Calculated properties

r²SCAN predicts that a neutral Se monovacancy (V_Se) (next to 6 Sc) in monoclinic CaSc4Se5 (space group C2/m) (supercell of 30 atoms) has a DOS within ~0.4 eV of EF of 0.533 states/eV per atom.
AM05 predicts that Co substituting for Fe in Zr2Nb3Fe (space group R-3m) (1 in 4) has a DOS within ~0.4 eV of EF of 0.975 states/eV per atom.
LDA predicts that an Ag substitutional on Ru (Ag_Ru) (site 1 of 2) in monoclinic Al6CoRh2Ru3 (space group C2/m) (1-in-6 replacement) has a DOS within ~0.4 eV of EF of 0.281 states/eV per atom.
MS-PBEl gives a Pb substitutional on In (Pb_In) in tetragonal InIr4Ti3 (space group P4/mmm) (1-in-4 replacement) a DOS within ~0.4 eV of EF of 0.592 states/eV per atom.
HSE06 gives hexagonal P7Ru12Sc2 (space group P-6) a DOS within ~0.4 eV of EF of 0.336 states/eV per atom.
PBEsol predicts that orthorhombic Au3Ba2SnZn4 (space group C222) has a DOS within ~0.4 eV of EF of 0.499 states/eV per atom.
HSEsol predicts that the neutral C interstitial (C_i) in tetragonal PtRu2Ta (space group P4/mmm) (supercell of 32 atoms) has a DOS within ~0.4 eV of EF of 0.323 states/eV per atom.
r²SCAN+rVV10 gives a Cd substitutional on Cu (Cd_Cu) in L12-ordered Au3Cu (1-in-8 replacement) a DOS within ~0.4 eV of EF of 0.286 states/eV per atom.
HSE12s predicts that monoclinic MoSe4Sn (space group Cm) has a DOS within ~0.4 eV of EF of 0.378 states/eV per atom.
MS-B86bl gives a neutral Ga monovacancy (V_Ga) (site 1 of 3) in tetragonal Ga8RhSc2 (space group P4/mmm) (supercell of 33 atoms) a DOS within ~0.4 eV of EF of 0.321 states/eV per atom.
HISS predicts that Ag substituting for Pd in ZrPd2Au (space group I4/mmm) (1 in 16) has a DOS within ~0.4 eV of EF of 0.261 states/eV per atom.
HSE06 predicts that a Cd substitutional on In (Cd_In) in trigonal AgInZn (space group P3m1) (1-in-9 replacement) (remark: doubtful) has a DOS within ~0.4 eV of EF of 0.259 states/eV per atom.